First-principles data

crystal, system, method, remark, result
Cl substituting for Al at the Σ5 (310)[001] symmetric tilt grain boundary in CsCl-type NiAl, 3.86 solute atoms per nm², PBEsol + Landauer transport, the same calculation in r2SCAN missed its lab check on pure metals' clean boundaries; the solute changed the boundary's structure; may not be converged, solute-induced increase in specific grain boundary resistance 0.861 fΩ m²; RA product 1.42 fΩ m²; mean reflection coefficient for electrons 58.7 %; G/A (Landauer) 0.4146 ×10¹⁵ S/m²
transition state of the gas-phase reaction Hf(CH3)2Cp2 + cyclo[CH2SiH2CH2SiH2] → Hf(CH2SiH2CH2SiH2CH3)(CH3)Cp2, singlet path; second reactant: a molecular model of a carbosilane ring of two Si; surface modeled: a low-k organosilicate, ωB97X-D3(BJ), "another of the model's groups binds in the highest saddle, which may lie too low", imaginary frequency ν‡ (absolute value) 182 1/cm; r(Hf–H) for the extra bond linking the two reactants 2.30 angstrom; Mayer bond order of the extra hafnium–hydrogen bond connecting the two reactant fragments 0.16; r(Hf–Si) for the extra bond linking the two reactants 3.06 angstrom; Mayer bond order of the extra hafnium–silicon bond connecting the two reactant fragments 0.19; Hirshfeld partial charge summed over the first reactant's atoms 0.19 e